We ran DFT (PBEsol) on vacancies created by randomly removing Si atoms in Co2 Si1 in Pnma (36% of Si sites or 12.0 defects per 100 total sites, initial magnetic moments parallel) (remark: the lattice partly rebuilt itself on relaxing; a cell changed shape, which a film might not allow; not fully relaxed) and found that its density is 7.99 g/cm^3 and its relative volume difference from the pristine crystal with the same number of sites (uncertain by 0.5 percentage points or more) is -8.0 %.
We ran DFT (PBEsol) on Mo randomly substituted for Sc in Al3 Sc1 in Pm-3m (concentration 23% on the scandium sublattice, 5.8 per 100 sites overall) and found that its density is 3.49 g/cm^3 and its relative volume difference from the pristine crystal with the same number of sites (uncertain by 0.5 percentage points or more) is -3.2 %.
We ran rev-vdW-DF2 on solid Ti2(C8H14NO2)2(OiPr)6 (C8H14NO2 has SMILES COCCN=C(C)C=C(C)[O-]) (molecular lattice, sp. gr. P-1, primitive-cell Z = 1, hypothetical packing borrowed from the Zr congener) and found that its density is 1.280 g/cm^3 and its lowest optic mode frequency at the Brillouin-zone centre is 36 cm⁻¹.
We ran r²SCAN+rVV10 on charge-compensated Lu-doped tetragonal HfO2 (P42/nmc) with Lu on 6.25% of cation sites and vacancies on 1.56% of O sites (film constrained in plane to the (111) net of the polar phase, biaxially strained by +2%, own lowest-energy orientation, alloy modeled by one Hf30Lu2O63 SQS) (remark: the tetragonal cell is distorted, and is tetragonal only on average) and found that its density is 10.357 g/cm^3 and its effective IR-active phonon frequency is 253 cm⁻¹.
When monoclinic (P21/c) HfO2 with S on 6.25% of the anion sites (stress-free, Hf32O60S4 cell) is calculated with r²SCAN+rVV10, the density is 10.120 g/cm^3 and the effective IR-active phonon frequency is 322 cm⁻¹.
When Ba-substituted m-phase Hf0.5Zr0.5O2 (P21/c) with a Ba cation fraction of 6.25% and a compensating O-vacancy fraction of 3.12% (film constrained in plane to the (111) net of the polar phase, biaxially strained by 0%, own lowest-energy orientation, alloy modeled by one Hf15Zr15Ba2O62 SQS) is calculated with r²SCAN+rVV10, the density is 7.663 g/cm^3 and the effective IR-active phonon frequency is 301 cm⁻¹.
We ran DFT (PBEsol) on W45Si30C25 (amorphous) (melted and then quenched) (remark: some light atoms bonded to each other; not fully relaxed; a learned potential made the glass) and found that its density is 12.2 g/cm^3.
When O atoms dispersed at random in the lattice interstices of Al1 Co1 in Pm-3m (2.8 per 100 host sites, ferromagnetic initial configuration) is calculated with DFT (PBEsol) (remark: the interstitials may not be on their most stable site), the density is 6.25 g/cm^3 and the relative volume difference from the pristine crystal with the same number of sites (uncertain by 0.5 percentage points or more) is 2.8 %.
When Pt randomly substituted for Al in Al in Fm-3m (N_defects/N_sites = 2.9/100) is calculated with DFT (PBEsol), the density is 3.30 g/cm^3 and the relative volume difference from the pristine crystal with the same number of sites (uncertain by 0.5 percentage points or more) is -1.1 %.
When HfO2 (polar orthorhombic, No. 29) doped with Sr and Nb on 6.25% and 12.5% of the cation sites respectively (cell and ions relaxed to zero stress, single Hf26Nb4Sr2O64 SQS cell) is calculated with r²SCAN+rVV10, the density is 9.589 g/cm^3 and the effective IR-active phonon frequency is 285 cm⁻¹.
When atomic site-swapping disorder in Al1 Ni3 in Pm-3m (long-range order parameter S = 0.49 (S = 1 fully ordered, S = 0 fully random), ferromagnetic starting moments) is calculated with DFT (PBEsol), the density is 7.68 g/cm^3 and the relative volume difference from the pristine crystal with the same number of sites (uncertain by 0.5 percentage points or more) is 1.1 %.
We ran r²SCAN+rVV10 on wz-AlN containing Mg and Hf at overall cation-site fractions of 25% and 25%, with the dopants filling consecutive (0001) cation layers in turn (fully relaxed Al24Mg12Hf12N48 supercell) and found that its density is 5.382 g/cm^3, its effective polar phonon frequency perpendicular to the c axis is 579 cm⁻¹ and its effective polar phonon frequency along the c axis is 549 cm⁻¹.
When Nb randomly substituted for Ir in Ir in Fm-3m (N_defects/N_sites = 12.0/100) is calculated with DFT (PBEsol), the density is 20.7 g/cm^3 and the relative volume difference from the pristine crystal with the same number of sites (uncertain by 0.5 percentage points or more) is 2.6 %.
When Ru65Nb35 (amorphous) (melted and then quenched) is calculated with DFT (PBEsol) (remark: a learned potential made the glass), the density is 10.7 g/cm^3.
When Re randomly substituted for Ru in Ru in P63/mmc (N_defects/N_sites = 25.0/100) is calculated with DFT (PBEsol), the density is 15.0 g/cm^3 and the relative volume difference from the pristine crystal with the same number of sites (uncertain by 0.5 percentage points or more) is 2.4 %.
We ran DFT (PBEsol) on randomly placed Ir atoms on Rh sites in Rh in Fm-3m (25.0 per 100 lattice sites) and found that its density is 15.3 g/cm^3 and its relative volume difference from the pristine crystal with the same number of sites (uncertain by 0.5 percentage points or more) is 1.2 %.
When solid Al2(C6H14NO)2(Me)4 (C6H14NO has SMILES CC(C)N([O-])C(C)C) (molecular crystal, space group P-1, 1 formula unit per primitive cell) is calculated with rev-vdW-DF2, the density is 1.105 g/cm^3 and the lowest optic mode frequency at the Brillouin-zone centre is 43 cm⁻¹.
We ran r²SCAN+rVV10 on charge-compensated Ca-doped tetragonal Hf0.75Zr0.25O2 (P42/nmc) with Ca on 6.25% of cation sites and vacancies on 3.12% of O sites (cell and ions relaxed to zero stress, single Hf23Zr7Ca2O62 SQS cell) (remark: the tetragonal cell is distorted, and is tetragonal only on average) and found that its density is 9.050 g/cm^3 and its effective IR-active phonon frequency is 245 cm⁻¹.
We ran r²SCAN+rVV10 on tetragonal (P42/nmc) HfO2 with C on 1.56% of the anion sites and compensating vacancies on 1.56% of the O sites (stress-free, Hf32CO62 cell) (remark: the tetragonal cell is distorted, and is tetragonal only on average; the atoms moved further after the cell was relaxed, which leaves some stress) and found that its density is 10.542 g/cm^3.
When Hf0.5Zr0.5O2 with the monoclinic P21/c structure and dual cation substitution by Y (3.12%) and P (3.12%) (cell and ions relaxed to zero stress, single Hf15Zr15YPO64 SQS cell) is calculated with r²SCAN+rVV10, the density is 7.705 g/cm^3 and the effective IR-active phonon frequency is 343 cm⁻¹.
When Ru60Si15O25 (amorphous) (melted and then quenched) is calculated with DFT (PBEsol) (remark: its elements have begun to separate, so it may depend on the cell's size; not fully relaxed; a learned potential made the glass), the density is 8.67 g/cm^3.
We ran DFT (PBEsol) on W48B12N40 (amorphous) (melted and then quenched) (remark: some light atoms bonded to each other; not fully relaxed; a learned potential made the glass) and found that its density is 13.5 g/cm^3.
When amorphous silicon oxycarbide with 9% C and no H is calculated with r²SCAN+rVV10 (remark: the glass is a bond-switching model), the density is 2.38 g/cm^3.
When Ru65Ti35 (amorphous) (melted and then quenched) is calculated with DFT (PBEsol) (remark: one sample is partly crystalline; a learned potential made the glass), the density is 9.54 g/cm^3.